Relaxed structures from a DFT study of these cases:
- an O vacancy with added F near the interface of amorphous Al2O3 on β-Ga2O3(-201)
- an O vacancy near the interface of amorphous Al2O3 on β-Ga2O3(-201)

They can include metastable forms and reference structures, such as a clean host or a free molecule. Learned potentials proposed many of the starting structures, and made any amorphous part.

A periodic cell (Al48FGa60O161, charge +1), relaxed in r2SCAN:
270
Lattice="10.5862 0 0 0.3246 10.5813 0 0 0 25.3893" pbc="T T T"
Al 0.455 9.943 0.035
Ga 5.962 8.688 0.133
Ga 3.673 6.661 0.221
Ga 7.824 0.149 0.425
Ga 9.875 2.26 0.356
Ga 1.685 4.239 0.452
O 3.374 4.859 0.827
O 5.442 6.945 0.789
O 7.599 9.08 1.042
O 0.981 2.675 1.095
O 0.394 5.521 1.079
O 4.759 9.954 1.109
O 9.586 0.474 1.186
O 3.879 1.915 1.243
O 6.203 4.021 1.163
O 8.383 6.138 1.168
O 6.647 1.435 1.268
O 2.605 7.694 1.287
O 10.484 8.494 1.313
O 1.845 10.433 1.318
O 8.812 3.389 1.416
Ga 6.453 5.885 2.02
Ga 4.338 3.762 2.088
Ga 2.076 1.601 2.234
Ga 1.036 7.185 2.244
Ga 8.688 8.024 2.186
Ga 3.21 9.275 2.167
Ga 5.069 0.789 2.417
Ga 7.269 2.897 2.482
Ga 9.38 4.946 2.48
Ga 10.841 10.111 2.633
O 4.94 5.306 3.133
O 2.765 3.208 3.169
O 7.12 7.356 3.16
O 3.317 0.382 3.299
O 5.506 2.52 3.337
O 9.894 6.713 3.262
O 7.667 4.634 3.363
O 2.07 6.031 3.433
O 4.284 8.188 3.424
O 1.49 8.83 3.407
O 0.629 1.074 3.495
O 9.26 9.442 3.461
O 6.45 10.254 3.518
O 8.322 1.766 3.606
O 10.519 3.93 3.577
Ga 3.783 6.493 3.952
Ga 5.986 8.53 4.013
Ga 7.793 0.097 4.15
Ga 10.009 2.263 4.145
Ga 1.659 4.356 4.067
Ga 9.759 6.875 5.128
Ga 3.2 0.512 5.151
Ga 5.388 2.633 5.19
Ga 7.567 4.759 5.207
Ga 1.387 8.947 5.243
O 4.896 0.95 5.731
O 9.267 5.204 5.739
O 0.851 7.276 5.748
O 7.077 3.077 5.767
O 3.069 9.428 5.762
O 4.236 3.828 5.939
O 1.499 4.481 5.936
O 6.416 5.952 5.948
O 3.671 6.598 5.867
O 8.61 8.046 5.945
O 5.863 8.698 5.903
O 7.691 0.25 5.995
O 2.07 1.709 5.961
O 9.876 2.386 5.998
O 10.8 10.16 5.98
Ga 4.862 5.369 6.928
Ga 1.905 6.225 6.95
Ga 4.105 8.337 6.937
Ga 0.509 1.131 6.97
Ga 8.117 2.016 7.009
Ga 2.69 3.24 6.958
Ga 10.297 4.137 6.984
Ga 7.059 7.479 6.951
Ga 9.234 9.583 6.968
Ga 6.261 10.465 6.969
O 9.326 0.767 8.002
O 6.564 1.421 8.011
O 0.93 2.893 7.993
O 8.744 3.558 8.025
O 3.122 5.003 7.968
O 0.357 5.651 8.009
O 5.281 7.105 7.982
O 2.534 7.77 7.962
O 7.463 9.213 7.989
O 4.726 9.869 7.992
O 1.546 0.072 8.213
O 3.728 2.187 8.216
O 5.893 4.321 8.229
O 8.084 6.419 8.22
O 10.263 8.525 8.208
Ga 3.25 0.494 8.743
Ga 1.375 8.966 8.73
Ga 5.423 2.628 8.767
Ga 7.589 4.751 8.795
Ga 9.781 6.849 8.774
Ga 0.803 3.012 9.843
Ga 3.01 5.099 9.817
Ga 5.198 7.208 9.839
Ga 7.358 9.338 9.845
Ga 9.203 0.889 9.851
O 0.31 1.337 10.418
O 2.502 3.44 10.421
O 6.873 7.664 10.437
O 9.041 9.793 10.424
O 4.665 5.562 10.476
O 3.129 0.599 10.616
O 8.053 2.088 10.642
O 5.325 2.735 10.635
O 10.228 4.204 10.634
O 1.854 6.291 10.595
O 9.679 6.992 10.647
O 1.255 9.089 10.6
O 6.189 10.527 10.622
O 7.489 4.887 10.676
O 4.036 8.375 10.662
Ga 2.437 7.853 11.541
Ga 1.348 0.256 11.626
Ga 6.498 1.484 11.631
Ga 3.554 2.329 11.606
Ga 0.273 5.738 11.606
Ga 4.648 9.952 11.643
Ga 8.678 3.634 11.664
Ga 5.759 4.489 11.671
Ga 7.888 6.627 11.729
Ga 10.077 8.718 11.673
O 1.997 1.793 12.644
O 10.707 10.252 12.642
O 4.743 1.137 12.697
O 6.974 3.305 12.736
O 4.226 3.833 12.653
O 6.262 6.068 12.705
O 0.785 7.454 12.676
O 8.532 8.166 12.688
O 2.863 9.586 12.666
O 9.717 2.56 12.845
O 9.151 5.45 12.764
O 7.51 0.419 12.851
O 1.334 4.677 12.853
O 5.648 8.874 12.873
O 3.263 6.806 13.127
Ga 9.211 0.876 13.35
Ga 0.819 2.987 13.391
Ga 3.07 4.936 13.408
Ga 7.343 9.326 13.441
Ga 5.083 7.246 13.499
Al 1.505 7.004 14.234
Al 2.761 9.802 14.431
Al 4.665 1.259 14.502
Al 6.927 3.429 14.537
Al 9.212 5.624 14.585
O 4.419 10.214 14.94
O 6.29 1.811 14.977
O 8.585 3.986 15.054
O 0.326 5.972 15.077
O 1.262 0.3 15.16
O 9.07 1.007 15.188
O 0.742 2.973 15.228
O 5.675 4.575 15.195
O 2.878 5.149 15.223
O 2.245 8.274 15.184
O 3.519 2.385 15.329
O 8.046 6.763 15.336
O 5.325 7.398 15.332
O 7.246 9.519 15.283
F 9.856 8.914 15.533
Al 6.46 6.107 15.909
Al 1.86 1.774 16.012
Al 7.268 0.749 16.135
Al 4.083 3.955 16.105
Al 9.625 2.831 16.205
Al 5.516 9.108 16.175
Al 10.479 10.484 16.231
Al 1.337 5.177 16.508
Al 8.361 8.366 16.52
O 5.604 0.195 17.043
O 7.944 2.368 16.994
Al 2.302 8.367 16.999
O 0.081 1.459 17.15
O 10.466 4.235 17.21
O 3.917 9.11 17.274
O 8.67 10.286 17.278
O 2.664 4.22 17.4
O 6.934 5.299 17.389
O 1.492 6.819 17.366
O 6.7 8.143 17.377
O 1.003 9.537 17.435
O 2.588 1.104 17.551
O 5.091 3.566 17.662
O 9.284 7.252 17.719
Al 4.071 0.195 17.928
Al 6.965 3.447 18.084
Al 1.062 0.501 18.308
Al 8.203 5.976 18.384
Al 3.803 4.147 18.73
Al 0.309 7.44 18.722
Al 7.763 0.54 18.879
Al 10.191 4.121 18.947
O 8.442 4.279 18.993
O 6.616 1.937 19.147
Al 6.587 8.287 19.158
O 10.675 5.768 19.57
O 2.076 7.936 19.619
O 4.357 0.47 19.674
O 4.148 5.591 19.665
O 7.461 6.824 19.739
O 4.886 8.365 19.729
O 7.517 9.643 19.747
O 9.13 0.706 19.913
O 0.457 2.886 19.859
O 10.28 8.61 19.936
O 1.157 0.194 19.965
O 3.469 2.959 19.988
Al 3.575 7.2 20.136
Al 5.209 2.088 20.281
Al 1.93 3.083 20.831
Al 4.393 9.743 20.812
Al 10.516 1.289 20.928
Al 1.213 9.127 20.867
Al 9.043 9.613 20.902
O 5.798 3.738 20.961
Al 5.009 5.315 21.347
Al 0.309 5.834 21.325
Al 7.969 6.506 21.416
O 1.65 4.672 21.676
O 9.225 5.246 21.845
O 4.064 6.872 21.814
O 2.896 9.441 21.777
O 8.635 8.04 21.944
O 10.593 10.252 21.936
O 5.395 1.488 21.973
O 1.564 1.836 21.963
O 0.895 7.339 22.007
O 6.386 6.252 22.085
O 5.528 9.331 22.093
O 9.488 2.221 22.247
O 8.135 10.564 22.33
Al 6.15 0.08 22.757
Al 5.597 3.146 22.768
O 4.274 4.411 22.764
Al 5.466 7.655 22.839
Al 8.882 3.744 22.91
Al 9.248 0.66 23.234
Al 2.636 4.767 23.181
O 7.182 3.711 23.494
Al 3.092 9.418 23.571
Al 1.729 1.727 23.689
Al 0.971 7.379 23.744
Al 8.615 8.292 23.697
O 6.904 7.969 24.001
O 3.047 0.539 24.108
O 2.05 3.414 24.16
O 2.185 6.14 24.223
O 9.858 7.044 24.248
O 4.256 8.166 24.198
O 1.515 8.96 24.27
O 0.229 1.034 24.368
O 5.263 2.425 24.411
O 9.747 4.151 24.417
O 9.402 9.733 24.413
O 6.191 10.505 24.51
O 8.253 1.678 24.684
Al 4.482 0.979 25.15
Al 6.813 2.886 25.15
Al 9.579 5.66 25.305

A periodic cell (Al48FGa60O161, net moment 1 μB), relaxed in r2SCAN:
270
Lattice="10.5862 0 0 0.3246 10.5813 0 0 0 25.3893" pbc="T T T"
Al 0.452 9.934 0.03
Ga 5.965 8.682 0.127
Ga 3.675 6.653 0.225
Ga 9.872 2.249 0.349
Ga 7.819 0.147 0.415
Ga 1.685 4.229 0.456
O 3.377 4.851 0.805
O 5.446 6.94 0.77
O 7.606 9.073 1.018
O 0.98 2.659 1.074
O 0.399 5.515 1.059
O 4.762 9.956 1.089
O 9.584 0.467 1.167
O 6.65 1.44 1.248
O 3.878 1.91 1.234
O 6.2 4.022 1.155
O 8.387 6.135 1.15
O 2.602 7.698 1.268
O 10.486 8.494 1.294
O 1.843 10.429 1.304
O 8.799 3.389 1.384
Ga 6.454 5.883 2.018
Ga 4.339 3.761 2.085
Ga 2.075 1.598 2.231
Ga 1.038 7.187 2.243
Ga 8.689 8.024 2.182
Ga 3.209 9.274 2.165
Ga 5.064 0.792 2.42
Ga 7.268 2.898 2.483
Ga 9.378 4.947 2.472
Ga 10.841 10.111 2.629
O 2.757 3.213 3.147
O 4.936 5.309 3.118
O 7.119 7.359 3.142
O 9.896 6.716 3.249
O 3.315 0.38 3.292
O 5.505 2.521 3.328
O 7.667 4.635 3.351
O 2.075 6.029 3.417
O 4.288 8.185 3.406
O 1.491 8.83 3.399
O 9.257 9.445 3.444
O 0.627 1.076 3.481
O 6.457 10.251 3.497
O 8.329 1.762 3.587
O 10.522 3.925 3.555
Ga 3.786 6.493 3.96
Ga 5.987 8.53 4.015
Ga 1.659 4.358 4.07
Ga 7.793 0.099 4.155
Ga 10.01 2.264 4.152
Ga 9.759 6.88 5.127
Ga 3.199 0.518 5.154
Ga 5.383 2.645 5.191
Ga 7.566 4.767 5.205
Ga 1.387 8.95 5.244
O 4.901 0.955 5.717
O 9.271 5.204 5.728
O 0.855 7.276 5.741
O 7.081 3.079 5.751
O 3.072 9.429 5.752
O 4.228 3.84 5.934
O 1.495 4.486 5.936
O 6.414 5.962 5.94
O 3.67 6.605 5.867
O 8.613 8.054 5.945
O 5.866 8.709 5.899
O 7.692 0.259 5.996
O 2.067 1.714 5.96
O 9.875 2.389 5.998
O 10.799 10.164 5.978
Ga 4.86 5.378 6.936
Ga 4.106 8.348 6.943
Ga 0.511 1.132 6.979
Ga 8.112 2.026 7.013
Ga 2.687 3.249 6.967
Ga 10.296 4.142 6.988
Ga 1.906 6.23 6.957
Ga 7.06 7.486 6.952
Ga 9.239 9.586 6.978
Ga 6.26 10.48 6.973
O 9.325 0.773 8.004
O 6.558 1.437 8.017
O 0.927 2.895 7.996
O 8.742 3.566 8.026
O 3.117 5.016 7.984
O 0.359 5.654 8.015
O 5.29 7.12 7.978
O 2.538 7.774 7.966
O 7.467 9.225 7.99
O 4.725 9.885 7.99
O 1.542 0.072 8.231
O 3.724 2.195 8.219
O 5.894 4.325 8.222
O 8.083 6.429 8.229
O 10.268 8.53 8.233
Ga 3.247 0.505 8.76
Ga 5.412 2.644 8.787
Ga 7.584 4.759 8.804
Ga 9.784 6.847 8.787
Ga 1.389 8.96 8.764
Ga 9.204 0.908 9.849
Ga 0.8 3.033 9.847
Ga 2.999 5.14 9.843
Ga 5.193 7.245 9.837
Ga 7.356 9.36 9.843
O 0.305 1.358 10.442
O 2.493 3.47 10.432
O 9.038 9.814 10.441
O 4.678 5.591 10.462
O 6.872 7.691 10.459
O 3.127 0.637 10.635
O 10.225 4.223 10.646
O 4.028 8.433 10.627
O 1.265 9.087 10.639
O 6.197 10.564 10.624
O 8.054 2.101 10.655
O 5.304 2.771 10.662
O 7.481 4.894 10.687
O 1.845 6.325 10.659
O 9.678 6.986 10.672
Ga 1.365 0.272 11.628
Ga 6.488 1.52 11.636
Ga 2.481 7.862 11.628
Ga 10.095 8.733 11.643
Ga 4.652 9.981 11.618
Ga 3.541 2.402 11.658
Ga 8.673 3.651 11.657
Ga 5.714 4.525 11.705
Ga 0.277 5.744 11.655
Ga 7.906 6.627 11.719
O 4.743 1.169 12.72
O 1.999 1.797 12.673
O 6.943 3.295 12.746
O 4.152 3.937 12.69
O 6.341 6.059 12.742
O 8.567 8.164 12.71
O 2.883 9.607 12.679
O 10.722 10.26 12.664
O 9.127 5.418 12.798
O 0.723 7.517 12.759
O 7.509 0.45 12.868
O 9.707 2.596 12.876
O 1.298 4.691 12.882
O 5.673 8.919 12.865
O 3.45 6.85 12.976
Ga 9.223 0.899 13.319
Ga 0.83 3.002 13.392
Ga 2.989 5.131 13.447
Ga 7.369 9.339 13.398
Ga 5.159 7.265 13.463
Al 2.798 9.763 14.435
Al 4.681 1.226 14.509
Al 6.889 3.382 14.526
Al 0.731 7.527 14.514
Al 9.127 5.514 14.606
O 6.31 1.762 15.017
O 4.451 10.175 14.964
O 8.533 3.889 15.126
O 0.187 5.983 15.136
O 1.291 0.263 15.173
O 9.097 0.948 15.178
O 0.745 2.935 15.239
O 5.668 4.527 15.212
O 2.19 8.257 15.18
O 2.881 5.065 15.272
O 5.331 7.375 15.327
F 10.119 8.742 15.292
O 7.293 9.457 15.268
O 3.54 2.322 15.36
O 8.021 6.713 15.36
Al 6.424 6.059 15.912
Al 1.885 1.746 16.013
Al 7.324 0.65 16.089
Al 4.068 3.912 16.099
Al 9.656 2.767 16.233
Al 5.525 9.058 16.167
Al 10.537 10.455 16.209
Al 1.368 5.149 16.462
Al 8.311 8.3 16.546
Al 2.34 8.324 16.999
O 5.672 0.122 17.069
O 7.991 2.185 17.119
O 0.11 1.412 17.154
O 10.474 4.197 17.202
O 8.791 10.112 17.169
O 1.487 6.796 17.341
O 3.942 9.072 17.272
O 2.645 4.169 17.435
O 6.93 5.251 17.395
O 6.686 8.093 17.385
O 1.021 9.486 17.423
O 2.614 1.051 17.551
O 5.091 3.521 17.665
O 9.289 7.216 17.697
Al 4.11 0.162 17.926
Al 6.964 3.398 18.1
Al 1.09 0.45 18.304
Al 8.203 5.939 18.378
Al 3.808 4.119 18.732
Al 0.32 7.421 18.707
Al 7.793 0.587 18.806
Al 10.212 4.105 18.936
O 8.457 4.245 18.983
O 6.605 1.928 19.182
Al 6.6 8.284 19.16
O 10.68 5.756 19.56
O 2.09 7.914 19.599
O 4.364 0.452 19.672
O 4.161 5.573 19.656
O 7.478 6.816 19.727
O 4.897 8.354 19.723
O 7.552 9.657 19.669
O 9.159 0.705 19.854
O 0.472 2.875 19.856
O 10.289 8.596 19.914
O 1.176 0.167 19.962
O 3.478 2.943 20.004
Al 3.59 7.183 20.124
Al 5.2 2.078 20.297
Al 1.936 3.076 20.836
Al 4.394 9.73 20.811
Al 10.527 1.281 20.909
Al 1.215 9.104 20.865
Al 9.047 9.622 20.862
O 5.803 3.729 20.969
Al 5.016 5.304 21.346
Al 0.312 5.827 21.317
Al 7.977 6.504 21.409
O 1.655 4.669 21.672
O 9.227 5.242 21.829
O 4.072 6.864 21.801
O 2.901 9.424 21.773
O 8.632 8.047 21.922
O 10.587 10.246 21.906
O 5.379 1.481 21.982
O 1.566 1.823 21.959
O 0.896 7.341 21.989
O 6.392 6.249 22.071
O 5.548 9.321 22.071
O 9.489 2.216 22.221
O 8.135 10.577 22.286
Al 6.156 0.076 22.747
Al 5.598 3.14 22.777
O 4.276 4.408 22.764
Al 5.471 7.652 22.833
Al 8.882 3.735 22.899
Al 9.246 0.656 23.218
Al 2.638 4.762 23.183
O 7.185 3.708 23.489
Al 3.094 9.415 23.571
Al 1.732 1.72 23.689
Al 0.973 7.375 23.733
Al 8.618 8.284 23.683
O 6.909 7.962 23.986
O 3.054 0.535 24.099
O 2.052 3.407 24.151
O 2.188 6.144 24.202
O 9.86 7.034 24.225
O 4.263 8.169 24.18
O 0.228 1.024 24.348
O 1.512 8.959 24.252
O 5.27 2.419 24.412
O 9.755 4.151 24.391
O 9.402 9.728 24.385
O 6.201 10.499 24.495
O 8.256 1.668 24.658
Al 4.491 0.968 25.152
Al 6.82 2.881 25.159
Al 9.582 5.652 25.294

A periodic cell (Al48FGa60O161, charge +1), relaxed in r2SCAN:
270
Lattice="10.5862 0 0 0.3246 10.5813 0 0 0 25.3893" pbc="T T T"
Al 0.458 9.927 0.027
Ga 5.973 8.671 0.127
Ga 3.681 6.646 0.221
Ga 9.88 2.243 0.348
Ga 7.826 0.135 0.415
Ga 1.69 4.223 0.448
O 3.38 4.845 0.82
O 5.45 6.931 0.783
O 7.609 9.066 1.033
O 0.986 2.658 1.086
O 0.401 5.506 1.071
O 4.768 9.943 1.101
O 9.591 0.457 1.174
O 3.885 1.901 1.241
O 6.208 4.011 1.163
O 8.392 6.125 1.161
O 6.656 1.425 1.263
O 2.612 7.684 1.281
O 10.49 8.481 1.306
O 1.851 10.419 1.312
O 8.813 3.376 1.403
Ga 6.46 5.873 2.019
Ga 4.345 3.751 2.086
Ga 2.083 1.589 2.231
Ga 1.044 7.175 2.243
Ga 8.695 8.013 2.183
Ga 3.217 9.264 2.165
Ga 5.075 0.78 2.418
Ga 7.276 2.886 2.483
Ga 9.388 4.935 2.474
Ga 10.848 10.1 2.627
O 4.944 5.297 3.129
O 2.769 3.198 3.163
O 7.127 7.347 3.155
O 3.323 0.371 3.297
O 5.512 2.511 3.335
O 9.902 6.703 3.258
O 7.675 4.624 3.359
O 2.078 6.02 3.429
O 4.292 8.177 3.418
O 1.495 8.819 3.405
O 0.635 1.063 3.489
O 9.266 9.433 3.455
O 6.461 10.243 3.511
O 8.332 1.754 3.6
O 10.527 3.918 3.57
Ga 3.791 6.484 3.955
Ga 5.994 8.522 4.012
Ga 10.017 2.252 4.147
Ga 1.666 4.346 4.069
Ga 7.801 0.088 4.152
Ga 9.768 6.868 5.128
Ga 3.206 0.507 5.152
Ga 5.391 2.633 5.191
Ga 7.574 4.755 5.206
Ga 1.395 8.94 5.244
O 4.905 0.947 5.723
O 9.276 5.196 5.734
O 0.86 7.267 5.747
O 7.085 3.07 5.758
O 3.078 9.421 5.757
O 4.239 3.827 5.941
O 1.506 4.474 5.937
O 6.423 5.948 5.946
O 3.679 6.593 5.867
O 5.874 8.696 5.899
O 7.699 0.245 5.996
O 2.077 1.702 5.965
O 9.884 2.378 5.998
O 8.623 8.04 5.95
O 10.808 10.152 5.984
Ga 4.868 5.367 6.936
Ga 4.114 8.337 6.938
Ga 0.518 1.121 6.978
Ga 8.12 2.014 7.009
Ga 2.695 3.237 6.967
Ga 10.304 4.129 6.984
Ga 1.915 6.219 6.952
Ga 7.067 7.475 6.952
Ga 9.246 9.575 6.978
Ga 6.268 10.468 6.969
O 9.332 0.763 8.002
O 6.565 1.426 8.013
O 0.934 2.886 7.995
O 8.749 3.555 8.022
O 3.124 5.007 7.982
O 0.367 5.643 8.011
O 5.296 7.11 7.976
O 2.545 7.763 7.962
O 7.474 9.214 7.988
O 4.733 9.874 7.986
O 1.552 0.059 8.225
O 3.734 2.182 8.216
O 5.903 4.312 8.219
O 8.093 6.416 8.225
O 10.278 8.517 8.228
Ga 3.256 0.493 8.754
Ga 5.421 2.632 8.78
Ga 7.592 4.747 8.798
Ga 9.792 6.835 8.781
Ga 1.397 8.949 8.757
Ga 9.212 0.898 9.848
Ga 0.808 3.022 9.846
Ga 3.007 5.13 9.842
Ga 5.2 7.235 9.835
Ga 7.363 9.35 9.842
O 0.316 1.345 10.426
O 2.502 3.457 10.417
O 4.688 5.578 10.447
O 6.882 7.678 10.443
O 9.048 9.801 10.425
O 3.136 0.624 10.624
O 8.06 2.092 10.642
O 10.232 4.214 10.633
O 1.851 6.316 10.647
O 4.034 8.424 10.615
O 1.274 9.075 10.627
O 6.204 10.554 10.611
O 5.313 2.759 10.651
O 7.491 4.882 10.674
O 9.688 6.975 10.659
Ga 1.373 0.262 11.621
Ga 6.496 1.51 11.632
Ga 2.489 7.852 11.624
Ga 10.103 8.722 11.636
Ga 4.659 9.971 11.615
Ga 3.549 2.391 11.651
Ga 8.681 3.641 11.652
Ga 5.722 4.514 11.698
Ga 0.284 5.734 11.65
Ga 7.913 6.617 11.711
O 10.727 10.253 12.643
O 4.75 1.158 12.708
O 2.003 1.79 12.652
O 6.951 3.285 12.733
O 4.157 3.93 12.67
O 6.345 6.052 12.72
O 0.731 7.507 12.749
O 8.571 8.156 12.69
O 2.89 9.597 12.667
O 7.522 0.433 12.848
O 9.134 5.408 12.783
O 5.687 8.903 12.845
O 9.719 2.579 12.856
O 1.31 4.676 12.863
O 3.462 6.835 12.958
Ga 9.231 0.887 13.316
Ga 0.837 2.991 13.389
Ga 2.997 5.119 13.442
Ga 7.377 9.328 13.397
Ga 5.167 7.255 13.459
Al 2.807 9.751 14.429
Al 4.689 1.213 14.504
Al 6.899 3.371 14.52
Al 0.739 7.518 14.51
Al 9.136 5.504 14.599
O 4.463 10.159 14.946
O 6.321 1.748 14.999
O 8.545 3.877 15.106
O 0.197 5.969 15.12
O 1.3 0.255 15.157
O 9.104 0.931 15.168
O 0.752 2.924 15.229
O 5.677 4.518 15.198
O 2.202 8.244 15.17
O 3.547 2.311 15.347
O 2.89 5.053 15.261
O 8.028 6.704 15.344
O 5.341 7.364 15.314
F 10.131 8.733 15.275
O 7.302 9.445 15.259
Al 6.434 6.048 15.907
Al 1.892 1.734 16.008
Al 7.329 0.643 16.088
Al 4.077 3.899 16.095
Al 9.663 2.762 16.23
Al 5.531 9.047 16.163
Al 10.544 10.444 16.205
Al 1.377 5.139 16.46
Al 8.316 8.29 16.547
Al 2.347 8.314 16.995
O 5.676 0.115 17.056
O 0.119 1.403 17.143
O 7.997 2.184 17.099
O 10.483 4.187 17.196
O 8.796 10.103 17.164
O 1.491 6.787 17.332
O 3.95 9.062 17.262
O 2.656 4.159 17.425
O 6.943 5.239 17.384
O 6.689 8.081 17.378
O 1.029 9.479 17.413
O 2.622 1.04 17.544
O 5.1 3.512 17.656
O 9.296 7.205 17.69
Al 4.119 0.152 17.924
Al 6.973 3.386 18.093
Al 1.098 0.442 18.3
Al 8.213 5.925 18.375
Al 3.817 4.108 18.727
Al 0.326 7.408 18.706
Al 7.796 0.567 18.813
Al 10.22 4.091 18.932
O 8.464 4.23 18.976
O 6.612 1.914 19.173
Al 6.603 8.266 19.158
O 10.685 5.743 19.557
O 2.096 7.901 19.594
O 4.374 0.438 19.67
O 4.169 5.56 19.655
O 7.484 6.799 19.723
O 4.903 8.341 19.724
O 7.556 9.638 19.67
O 9.162 0.69 19.858
O 0.479 2.86 19.852
O 10.296 8.582 19.913
O 1.181 0.155 19.959
O 3.487 2.929 19.998
Al 3.595 7.169 20.124
Al 5.209 2.064 20.296
Al 1.945 3.061 20.831
Al 4.4 9.716 20.81
Al 10.533 1.268 20.908
Al 1.223 9.092 20.861
Al 9.053 9.604 20.863
O 5.811 3.714 20.97
Al 5.022 5.29 21.345
Al 0.319 5.812 21.314
Al 7.983 6.488 21.406
O 1.661 4.654 21.67
O 9.236 5.229 21.834
O 4.076 6.849 21.804
O 2.905 9.411 21.773
O 8.639 8.031 21.921
O 10.594 10.233 21.909
O 5.387 1.467 21.984
O 1.573 1.811 21.957
O 0.903 7.324 21.991
O 6.399 6.236 22.071
O 5.547 9.309 22.08
O 9.496 2.203 22.227
O 8.14 10.557 22.295
Al 6.16 0.062 22.75
Al 5.605 3.128 22.775
O 4.284 4.396 22.766
Al 5.477 7.636 22.833
Al 8.889 3.724 22.902
Al 9.253 0.642 23.216
Al 2.645 4.75 23.178
O 7.192 3.697 23.493
Al 3.1 9.4 23.569
Al 1.738 1.708 23.685
Al 0.978 7.362 23.732
Al 8.624 8.275 23.679
O 6.915 7.95 23.991
O 3.057 0.521 24.104
O 2.057 3.396 24.153
O 2.191 6.126 24.212
O 9.865 7.025 24.232
O 4.266 8.15 24.189
O 1.519 8.944 24.259
O 0.235 1.015 24.355
O 5.274 2.409 24.416
O 9.758 4.136 24.405
O 9.407 9.718 24.393
O 6.206 10.488 24.504
O 8.26 1.66 24.671
Al 4.493 0.96 25.15
Al 6.824 2.873 25.154
Al 9.586 5.644 25.297
